Computed values

DFT-PBEsol gives Sr2HfIrO6 (C2/m, No. 12) a speed of sound (longitudinal, polycrystalline) of 5.462 km s⁻¹, an isotropic aggregate VS of 2.449 km s⁻¹ and a Debye temperature derived from elastic moduli of 351.9 K.
DFT-r2SCAN gives Y3Ni (Cmcm, No. 63) a N(E) within ~0.2 eV of EF of 1.346 states/eV per atom.
DFT-PBEsol predicts that Fe6IrAl (R-3m, No. 166) has a lowest optical phonon frequency at Γ (imaginary shown as negative) of 121.6 1/cm.
CHGNet 0.3.0 (machine-learned potential) predicts that A15 Mo3Al (Pm-3n) (+0.75% biaxial strain in the (111) plane) has a volume of 15.6 Å^3/atom.
DFT-HSE06 gives purple gold (AuAl2) (+2% biaxial strain parallel to (111), zero out-of-plane strain) a computed band gap Eg of 0.00 eV. As measured, unstrained AuAl2 (Fm-3m) has a band gap of 0 eV (a metal, no gap).
PET-OMat-S (machine-learned potential) gives Ti4GeN2 (Cmcm) an E_form of -1.32 eV atom⁻¹.
MVS gives Hf4AuGeC2 (P-6m2, No. 187) (+3% biaxial strain parallel to (0001), zero out-of-plane strain) a N(E) within ~0.2 eV of EF of 0.435 states/eV per atom.
DFT-r2SCAN gives PdAuAg2In6 (P2, No. 3) a density of 8.884 g/cm3, an average nearest-neighbour interatomic distance of 2.773 Å, a length of lattice vector a of 5.900 Å, a cell parameter along the b axis of 6.159 Å, a cell parameter along the c axis of 6.573 Å and a lattice parameter β (conventional cell) of 109.0 degrees.